Simulation summary

[r²SCAN] VGeSi (space group #129): mass per unit volume = 5.79 g/cm3, energy relative to competing phases = 148 meV/atom, E_coh = 4.63 eV per atom, D(EF) = 0.45 per eV per atom